Compound & Method & Remark & Activation barrier from the separately adsorbed reactants [eV] \\
\hline
the reaction CoCp(CO)2* + H* → Co(CO)2* + CpH* on Co/Si-terminated CoSi(100) & RPBE//rev-vdW-DF2 & only an estimate, as no saddle converged & 1.20 \\